DFT results

Task: estimate the r²SCAN result for W2Au10ZnPd3 [Amm2].
Answer: mean interatomic distance between zinc and its 12 nearest neighbouring atoms 2.858 Å

Q: What does r²SCAN give for Au3Zn8 [C2/m]?
A: The mean interatomic distance between zinc and its 12 nearest neighbouring atoms is 2.757 Å.

Q: What does GGA-PBEsol give for PtZn4Co4 [Cm]?
A: The mean interatomic distance between zinc and its 12 nearest neighbouring atoms is 2.584 Å and the mean interatomic distance between cobalt and its 12 nearest neighbouring atoms is 2.566 Å.